- KBeF3 in Pbcm: r2SCAN+rVV10 volumetric mass density 2.77 g/cm^3, ΔE vs. competing phases 1 meV/atom, cohesive energy Ec 4.90 eV per atom
- LiMn2CuAs2 in P4/nmm: r2SCAN volumetric mass density 5.36 g/cm^3, cohesive energy Ec 3.40 eV per atom
- YCuGe in P63/mmc: r2SCAN volumetric mass density 6.47 g/cm^3, ΔE vs. competing phases 21 meV/atom, cohesive energy Ec 4.71 eV per atom, N(EF) 0.39 per eV per atom
- KZnP in P63/mmc: PBE volumetric mass density 3.01 g/cm^3, ΔE vs. competing phases -96 meV/atom, cohesive energy Ec 2.30 eV per atom
- RbCr2F6 in P21/c: r2SCAN+U volumetric mass density 3.85 g/cm^3, ΔE vs. competing phases -9 meV/atom
- AlAcO3 in Pm-3m: PBE volumetric mass density 8.54 g/cm^3, ΔE vs. competing phases 26 meV/atom, cohesive energy Ec 6.54 eV per atom
- Rb3P2Br9 in P-3m1: r2SCAN+rVV10 volumetric mass density 3.99 g/cm^3, ΔE vs. competing phases -12 meV/atom, cohesive energy Ec 2.73 eV per atom
- BaCu2Te2 in Pnma: r2SCAN volumetric mass density 6.67 g/cm^3, ΔE vs. competing phases 19 meV/atom, cohesive energy Ec 3.74 eV per atom
- Fe3Ir4Ga in P-3m1: r2SCAN volumetric mass density 15.47 g/cm^3, ΔE vs. competing phases 11 meV/atom, cohesive energy Ec 5.93 eV per atom, N(EF) 0.27 per eV per atom
- LaNiBi in F-43m: r2SCAN volumetric mass density 8.96 g/cm^3, ΔE vs. competing phases 115 meV/atom, cohesive energy Ec 4.38 eV per atom
- RbCl2 in I4/mmm: r2SCAN volumetric mass density 2.45 g/cm^3, ΔE vs. competing phases 18 meV/atom, cohesive energy Ec 2.65 eV per atom
- RbNdTe2 in R-3m: r2SCAN+rVV10 volumetric mass density 5.15 g/cm^3, ΔE vs. competing phases -136 meV/atom
- CsFeTiO4 in Cm: r2SCAN+U volumetric mass density 3.43 g/cm^3, ΔE vs. competing phases 23 meV/atom
- Re2CoRuOs4 in Amm2: r2SCAN volumetric mass density 19.70 g/cm^3, ΔE vs. competing phases 41 meV/atom, cohesive energy Ec 7.36 eV per atom, N(EF) 0.43 per eV per atom
- ErMnSi in Pnma: r2SCAN volumetric mass density 7.49 g/cm^3, ΔE vs. competing phases -8 meV/atom, N(EF) 0.76 per eV per atom
- Zr5Rh2In4 in Pbam: r2SCAN volumetric mass density 8.23 g/cm^3, ΔE vs. competing phases -37 meV/atom, cohesive energy Ec 5.09 eV per atom, N(EF) 0.27 per eV per atom